DFT results

triclinic Ag4AlGa3Te8 (P1, No. 1) / r2SCAN / energy of mixing ΔE_mix (reference states: AgGaTe2 and AgAlTe2, both in space group P21/c) 0.658 meV atom⁻¹